compound; space group; case; method; surface energy [J/m2]
Ni6AlGe; P4/mmm; (001) surface; r2SCAN; 2.2
MnNiAl2; P4/mmm; (103) surface; r2SCAN; 1.8